Computed values

[harmonic transition-state theory on RPBE//rev-vdW-DF2] the reaction Si(CH3)3(OC(CH3)(CHC(CH3)(O)))* → Si(CH3)2(OC(CH3)(CHC(CH3)(O)))* + CH3* on Mo(110) (remark: it probably has a faster way to split; only an estimate, as no saddle converged): 200 °C forward rate constant, log10(k/s⁻¹) = 7.5, 300 °C forward rate constant, log10(k/s⁻¹) = 8.3, 400 °C forward rate constant, log10(k/s⁻¹) = 8.8, log10(k_rev/s⁻¹) at 300 °C, per site at unit coverages = 4.2, log10 of the reactive sticking coefficient at 300 °C = -6.5
[BEEF-vdW on rescaled rev-vdW-DF2 geometries] In-doped Rh(110) (one substitutional In in the topmost layer) (remark: the same calculation in rev-vdW-DF2 missed its lab check on pure metals): E_form(In_Rh) with respect to InH₃(g) − 3/2 H₂(g) and solid Rh = -3.82 eV, solute segregation energy (zero at the corresponding site 5.2 Å deep, negative where this site is more stable) = -1.50 eV
[ωB97M-V/SMD//B3LYP-D4] the second transition state in the aqueous cleavage of the Si-O bond of Si(OSiH3)2(OH)-OSiH3 (a cluster model of SiO2) by water (helped by HF), 3 further explicit waters, etchant at 1 mol/L, associative path; at this point: Si-O breaks and 2 H transfers: Si-O Wiberg bond order (bond to the leaving group) = 0.43, net atomic charge of the silicon centre from intrinsic atomic orbitals = 1.87 e, leaving-oxygen IAO charge = -0.92 e
[PBEsol on HSE06 geometries] diamond cubic elemental silicon in Fd3̄m, (Nᵢ + Cᵢ) complex, charge 0, spin 1/2, about Cs symmetry, nucleus: Si with 1 C at 1.79 Å and 3 Si at 2.33 to 2.39 Å, 1.79 Å from the atom with the most spin (remark: the isotropic part lacks core polarization): ²⁹Si isotropic hyperfine coupling constant = 14.6 MHz, ²⁹Si dipolar hyperfine coupling T (A∥ = a_iso + 2T) = 1.19 MHz
[ωB97M-V//ωB97X-D3(BJ)] gas-phase dissociative ionization e⁻ + Si(nPr) → Si⁺ + nPr + 2 e⁻ (remark: not checked against measurements): thermochemical threshold at 0 K = 10.76 eV
[DD-RSH-CAM] tetragonal ordered Ge₀.₂₅Si₀.₇₅ in P4̄m2, Mg_Ge, an ordered alloy (remark: a charge may not be stable; this method missed its lab check): ε(2-/1-) − Ev = 0.68 eV, Ec − ε(2-/1-) = 0.22 eV
[r2SCAN+rVV10] Ru(0001) (clean surface), (diisopropylamino)silane adsorbed on a full inhibitor layer of aniline (bound by aniline → C6H6N* + ½ H2; 1.9 per nm²), 1.57 nm² cell (remark: not checked against measurements): molecular adsorption energy (negative if bound) = -3.36 eV
[B2GP-PLYP-D3(BJ)//ωB97X-D3(BJ)] electron-impact cracking of Nb(NH₂)₄ gas to Nb(NH₂)₃⁺ + NH₂ + 2e⁻ (remark: not checked against measurements): thermochemical threshold at 0 K = 9.67 eV
[r2SCAN+rVV10 with HSE06 band edges] h-BN in P63/mmc, Cr on B's site (remark: such peaks were too low in GaN; this method missed its lab check on levels): PL peak position for radiative electron capture by the +1 charge state = 2.76 eV
[PBEsol] OH-terminated 4H-SiC(0001) (one OH per surface Si atom), band of the O-H stretch of weakly hydrogen-bonded OH bonded to Si (one mode per cell) at the reacting site after the step O-H* + SiMe3(NMe2) → O-SiMe3* + HNMe2, 1.0 nm² cell (remark: an idealized termination; the product may have lower forms): harmonic frequency = 3535 cm⁻¹
[HSE06 on r2SCAN+rVV10 geometries] wz-Al₀.₇₅Sc₀.₂₅N with a cation-site La concentration of 12.5%, stress-free, one quasi-random Al30Sc12La6N48 cell, uniform polarization reversal through the layered hexagonal structure: calculated band-gap energy (at the transition state) = 2.70 eV
[PBEsol ΔSCF on HSE06 geometries] (001)Si/Si₄O₅N₂ structure, O atom (bonded to 2 Si at 1.62 to 1.64 Å with an angle of 123°; 0.4 Å from the defect's centre; 1.4 Å into the amorphous Si4O5N2 from the interface) at an N vacancy (charge 0; spin moment 1 μB; 1.0 Å into the amorphous Si4O5N2 from the interface) in a stack (remark: atoms' shifts narrowly missed their lab check; one small model of the interface; the mean of any spin-split line; atoms move off their sites): O 1s chemical shift from the average binding energy in the bulk-like region of the amorphous Si₄O₅N₂ in the absence of the defect = -0.33 eV
[r2SCAN+rVV10] wurtzite ZnO with Ca on 8.33% of the cation sites, (0001) film at -1% biaxial strain, one quasi-random Zn44Ca4O48 cell (remark: this method missed its lab check): ε∞ perpendicular to c = 4.19, ε∞,∥ = 4.29
[transition-state theory on HSE06-D3(BJ)//r2SCAN+rVV10] a-Si₃N₄ with an areal density of 4.3 per nm² for NH₂ and 4.3 per nm² for NH, reaction Mo(CO)6 → Mo(CO)5* + CO at a full inhibitor layer of trichloro(propyl)silane (bound by Si(nPr)Cl3 + H* → SiC3H7Cl2* + HCl; 2.6 per nm²), 1.16 nm² cell, gas at 10 Pa (remark: not checked against measurements; its edge-sharing tetrahedra may be unusually reactive; one patch of a glass that a learned potential made; the slab has a lower form; with estimated vibrations): Arrhenius activation energy of the reaction from the adsorbed state at 250 °C = 2.48 eV, log10 of the forward rate constant from the adsorbed state (s⁻¹) at 250 °C = -11.6, log10(k_−1/s⁻¹) for the reverse step at 250 °C = 4.0, log10 of the reactive sticking probability at 250 °C = -22.7
[ωB97M-V//ωB97X-D3(BJ)] gas-phase dissociative ionization e⁻ + InBr3(py) → InBr2(py) + Br⁺ + 2 e⁻, py: pyridine (remark: not checked against measurements): thermochemical threshold at 0 K = 15.15 eV
[r2SCAN ΔSCF] alpha-tin(II) oxide, (V_O + V_O) complex, charge 0, atom: Sn with 2 O at 2.30 to 2.33 Å, 2.1 Å from the defect (remark: such values missed their lab check, which had only other elements; less sure, as charge may have moved towards the hole): Sn 3d core-level shift (CLS) referenced to the ideal bulk crystal = -0.89 eV, final-state term of the Sn 3d CLS (referenced to the defect-free bulk) = -0.69 eV
[LAK on r2SCAN geometries] amorphous form of InGaZnO₄, O atom (bonded to 1 In and 2 Ga; to 2 In and 1 Ga without the defect; 2.94 Å from the defect) at interstitial H (charge -1; as a hydroxyl; nearest metals Ga at 2.5 Å, Ga at 2.7 Å, In at 2.7 Å, Zn at 2.7 Å and Ga at 2.8 Å) (remark: such values missed their lab check; a learned potential made the glass; it may ionize in a larger cell; metals trap two of the electrons, and in HSE06 such forms are almost never as stable as charge +1; includes a lasting rearrangement of the glass): ¹⁷O quadrupolar coupling constant C_Q = 4.28 MHz
[r2SCAN+rVV10] HfO₂:(Y,Nb) in the polar Pca2₁ phase, on 12.5% and 12.5% of cation sites respectively, stress-free, one quasi-random Hf24Y4Nb4O64 cell, uniform polarization reversal with the polar and spacer layers swapping roles: mean distance moved by the anions relative to the cations = 0.565 angstrom, average dynamical charge per anion along the switching path = -1.96 e
[binary-encounter-Bethe (BEB) theory on Hartree-Fock orbitals with an ωB97M-V threshold] gaseous RhCl4, name: rhodium tetrachloride (remark: not checked against measurements; its ionization threshold is unsure; Hartree-Fock's electronic state may differ from DFT's): total electron impact ionisation cross-section at 100 eV = 15.1 Å², total electron impact ionisation cross-section at 200 eV = 12.1 Å², total electron impact ionisation cross-section at 500 eV = 7.17 Å², total electron impact ionisation cross-section at 1000 eV = 4.36 Å²
[r2SCAN on r2SCAN+rVV10 geometries] bare Ir(111) slab, surface Ir atom (bonded to 9 Ir, and to Cl of the adsorbate; level with the adsorbate-free surface's top heavy atom; one of 3 alike) beside reacted ClF3 (split into Cl (on Ir) and 3 × F (on Ir)), coverage 0.98 per nm² (remark: other products may be lower): net Bader charge of the iridium atom in the ground state = 0.09 e, atoms-in-molecules (AIM) charge on Ir with the core vacancy present and its charge counted = -0.07 e
[HSE06 on r2SCAN geometries] Si (Fd-3m) with Sb on 3.12% of the Si sites (1.5×10²¹ cm⁻³), periodic array of neutral dopants, at the undoped r2SCAN lattice, no spin-orbit coupling (remark: not checked against measurements): free-electron density normalized to the dopant density (n/N_dop) = 1, calculated undoped band-gap energy Eg0 = 1.142 eV
[r2SCAN-D4/SMD//B3LYP-D4 with 12 explicit outer waters] the aqueous equilibrium [Mn(NH3)(H2O)5]³⁺ ⇌ [Mn(NH3)(OH)(H2O)4]²⁺ + H⁺ (remark: the same calculation in ωB97M-V/SMD missed its lab check; the method's mean absolute error on like measurements is 2.6 log units; a structure keeps a stray imaginary mode): dissociation constant (pKa, 25 °C) = -0.9
[TASK] interstitial H near the interface of nitrided SiO2 on 4H-SiC(11-20), 1.5 Å into the 4H-SiC from interface 2, bonded to 1 N at charge +1, bonded to 2 Si at charge -1 (remark: one site in one model; a metastable level in HSE06; the same calculation in HSE06 missed its lab check): ε(+1/0) − E_VBM, 4H-SiC = 1.66 eV
[ωB97M-V//r2SCAN+rVV10] bare tetragonal SrTiO3(001), SrO-ended, etch step *Sr + *OH + HCl(g) → *Sr-Cl + H2O(g) (HCl turning OH into H2O, with its Cl going to Sr; once the site has reacted with 1 HCl), 1.21 nm² cell (remark: not checked against measurements): energy of adsorption before the reaction step (negative if bound) = -0.56 eV, overall reaction energy, separated reactants to separated products = -0.96 eV, reaction energy to the adsorbed products, referenced to the separated reactants, excluding desorption = -1.99 eV, reaction energy of the product desorption step = 1.03 eV
[RPBE on rescaled rev-vdW-DF2 geometries] Sb_Ni defect 1.7 Å beneath the Ni/Si-terminated (111) surface of NiSi, axes b < a < c, Sb relaxes off the site (remark: the same calculation in rev-vdW-DF2 missed its lab check on pure metals; a host atom moved far off its site; metastable, as the impurity lies over 1 eV lower away from the site): reaction energy for substituting Sb for Ni, consuming SbH₃(g) and releasing 3/2 H₂(g) and ferromagnetic Ni(s) = 1.82 eV
[LDA] tetragonal P42/nmc phase of HfO₂ with La (12.5% of cation sites) and Ge (6.25% of cation sites), charge-balanced by vacancies on 3.12% of the O sublattice, stress-free, one quasi-random Hf26La4Ge2O62 cell (remark: the same calculation in r2SCAN+rVV10 missed its lab check; the tetragonal cell is distorted, and is tetragonal only on average): one third of the trace of the static dielectric tensor at fixed strain = 27.2, smallest principal static relative permittivity, strain-clamped = 22.9, intermediate principal static dielectric constant at constant strain = 26.9, largest eigenvalue of the static dielectric tensor at fixed strain = 31.6
[transition-state theory on r2SCAN+rVV10] atomic chlorine (one atom) on a free-standing pristine two-layer sheet of hexagonal SiO₂ (remark: not checked against measurements; the atom probably desorbs more easily than it passes; rough, by a factor of ten or more; no tunnelling): log10 k (k in s⁻¹) for crossing the sheet's penetration barrier at 25 °C, starting from the landing site = 0.7, log10 of the prefactor for crossing the barrier through the sheet in s⁻¹ (from where it lands, 25 °C) = 11.0, log10 k (k in s⁻¹) for crossing the sheet's penetration barrier at 400 °C, starting from the landing site = 6.5, log10 of the prefactor for crossing the barrier through the sheet in s⁻¹ (from where it lands, 400 °C) = 11.0
[r²SCAN] amorphous In-Ga oxide (In:Ga = 3:1), O atom (bonded to 3 In; 3.64 Å from the defect) at an O vacancy (charge 0; the missing O was bonded to 3 In and 1 Ga; nearest metals In at 1.9 Å, In at 2.2 Å, In at 2.5 Å, Ga at 3.1 Å and Ga at 3.5 Å) (remark: such values missed their lab check; a learned potential made the glass; it may ionize in a larger cell; includes a lasting rearrangement of the glass): ¹⁷O quadrupolar coupling constant C_Q = 4.19 MHz, electric field gradient asymmetry parameter = 0.87
[r2SCAN ΔSCF] amorphous InGaZnO_x (In/Ga/Zn molar ratio 2/2/1), O atom (neighbours Ga at 1.81 Å (which has 4 O), Ga at 1.84 Å (4 O), In at 2.20 Å (6 O); 2.38 Å from the defect) at interstitial H (charge -1; as H on metal; nearest metals In at 1.7 Å, Ga at 2.5 Å, Ga at 2.6 Å, Ga at 3.3 Å and Ga at 3.3 Å) (remark: not checked against measurements; a learned potential made the glass; the structure isn't a minimum in HSE06; usually not the lowest form at this charge; without the cell's charged background, about 0.2 eV higher per unit of positive charge): O 1s XPS binding energy shift vs. the mean over O atoms in the defect-free film = -0.01 eV
[PBE0-D3(BJ)] gaseous ReCp(CO)3: shortest Re-C distance, centre to ligand = 1.908 angstrom, longest center-to-ligand Re-C distance = 2.308 angstrom, central Re atomic charge from intrinsic atomic orbitals = 0.57 e, net atomic charge of the central rhenium atom by Bader partitioning = 1.22 e
[PBE0-D3(BJ)//ωB97X-D3(BJ)] gas-phase ion-pair formation e⁻ + Sn(OH)(OiPr) → Sn(OH)⁻ + OiPr⁺ (rearranged) + e⁻ (remark: not checked against measurements): thermochemical threshold at 0 K = 8.19 eV
[LDA] wz-Al₀.₇₅Sc₀.₂₅N with a cation-site Y concentration of 8.33%, (0001) film at +1% biaxial strain, one quasi-random Al32Sc12Y4N48 cell, uniform polarization reversal through the layered hexagonal structure (remark: the same calculation in r2SCAN+rVV10 missed its lab check; real films switch at far lower fields): intrinsic coercive field from the maximum slope of the switching path, forward = 18.3 MV/cm, intrinsic coercive field from the maximum slope of the switching path, backward = 16.9 MV/cm